First-principles data

Compound & Space group & System & Method & Remark & Result \\
\hline
gadolinium pyrosilicate & C2/m, no. 12 & - & BEEF-vdW & - & largest spin moment on one atom 6.761 μB \\
HoOF & R-3m & (10-11) surface, 9.7 Å film & DFT (PBEsol) & - & largest spin moment on one atom 3.862 μB \\
rubidium nickel tribromide & P6$_3$/mmc, no. 194 & (10$\bar{1}$0) surface plane, 18.8 Å slab & optPBE-vdW & not the ground state & largest spin moment on one atom 1.377 μB \\
Ta4MoS10 & R3m & V substituting for Ta (site 4 of 4), 8.33% V & rVV10 & - & largest spin moment on one atom 1.177 μB \\
Mn$_2$FeS$_4$ & Cm, no. 8 & - & HISS & - & largest spin moment on one atom 4.144 μB \\
CrSc$_2$SbO$_8$ & Cmmm, no. 65 & - & r2SCAN+rVV10 & - & largest spin moment on one atom 1.051 μB \\
CaB$_2$S$_4$ & Cc, no. 9 & neutral missing boron atom (VB) (3-fold site), cell size N$_{atoms}$ = 42 & DFT (PBEsol) & doubtful: the result may have an error that comes from the set-up or the analysis & largest spin moment on one atom 0.234 μB \\
sigma-nickel pyrophosphate & - & (010) surface plane, 14.7 Å slab & HISS & not the ground state & largest spin moment on one atom 1.808 μB \\
AgV$_2$O$_6$ & P$\bar{1}$, no. 2 & (100) surface plane, 6.9 Å slab & DFT (PBEsol) & doubtful & largest spin moment on one atom 0.208 μB \\
Na2NiSnO4 & P2/m & - & DFT (PBEsol) & - & largest spin moment on one atom 1.528 μB \\
CdI2-type cobalt(II) bromide & - & atomically thin sheet, 1-layer slab & vdW-DF-cx+U+SOC & - & largest spin moment on one atom 2.640 μB; largest orbital moment on one atom, in size 0.153 μB \\
VZnO$_3$ & P$\bar{1}$, no. 2 & (001) surface plane, 10.0 Å slab & vdW-DF-C09 & - & largest spin moment on one atom 0.978 μB \\